DFT results

At the DFT (PBEsol) level, Mg₂SiTe₄ in #121 (remark: doubtful) shows an orientationally averaged effective hole mass (harmonic average) of 0.578 m0.